Calculated properties

compound; case; method; remark; standard deviation of the site-dependent formation energy for the charge state q = 0 [eV]; standard deviation of the site-dependent formation energy for the charge state q = -2 [eV]
interstitial O in amorphous In-Ga-Zn oxide (In:Ga:Zn = 2:1:1); Fermi level at the conduction band minimum, against ½O2; hybrid DFT (HSE06); "a learned potential made the glass; not checked against measurements, and a related check on crystals missed"; 0.17; 0.38
interstitial O in amorphous In-Ga oxide (In:Ga = 3:1); Fermi level at the conduction band minimum, against ½O2; hybrid DFT (HSE06); "a learned potential made the glass; not checked against measurements, and a related check on crystals missed"; 0.14; 0.31